* SrCuZnF7 in Imma: r²SCAN largest atomic moment 1.16 μB, magnetisation 0.00 T, lead of parallel spins over the best other order -84 meV per magnetic atom
* cubic Mg3MnO4 in Pm-3m: r²SCAN+U largest atomic moment 4.15 μB, magnetisation 0.00 T, lead of parallel spins over the best other order -79 meV per magnetic atom
* monoclinic Y2CuHfO6 in P2_1/c: r²SCAN largest atomic moment 0.55 μB, magnetisation 0.00 T, lead of parallel spins over the best other order -106 meV per magnetic atom
* rhombohedral NdCuO3 in R-3c: HSE06 (remark: 4f moments left out) largest atomic moment 1.00 μB, magnetisation 0.00 T
* Ta3Fe2Si in C2/m: r²SCAN (remark: the magnetic order is undecided) largest atomic moment 2.44 μB, magnetisation 0.00 T, size of the spin polarisation at Fermi level 0.00 %, lead of parallel spins over the best other order -1 meV per magnetic atom
* CrGe4 in P-3m1: r²SCAN largest atomic moment 2.71 μB, magnetisation 0.00 T, size of the spin polarisation at Fermi level 0.00 %
* tetragonal CoMnTe2 in P-4m2: r²SCAN+rVV10 largest atomic moment 3.87 μB, magnetisation 0.00 T, lead of parallel spins over the best other order -136 meV per magnetic atom
* trigonal YMnO2(BO3) in P3c1: r²SCAN+U (remark: the magnetic order is undecided) largest atomic moment 2.74 μB, magnetisation 0.00 T, lead of parallel spins over the best other order -4 meV per magnetic atom
* Ca2Fe3RhAs4 in P42/mcm: r²SCAN (remark: the magnetic order is undecided) largest atomic moment 2.84 μB, magnetisation 0.17 T, size of the spin polarisation at Fermi level 9 %, lead of parallel spins over the best other order -124 meV per magnetic atom
* Fe9BeAl17 in P4/mmm: r²SCAN largest atomic moment 1.12 μB, magnetisation 0.01 T, size of the spin polarisation at Fermi level 17 %, lead of parallel spins over the best other order -16 meV per magnetic atom
* triclinic TiSiTe3 in P-1: r²SCAN largest atomic moment 0.84 μB, magnetisation 0.00 T, lead of parallel spins over the best other order -18 meV per magnetic atom
* trigonal Ti6Mn6Fe3Ga2Si in P-3m1: r²SCAN (remark: the magnetic order is undecided) largest atomic moment 2.57 μB, magnetisation 0.28 T, size of the spin polarisation at Fermi level 1 %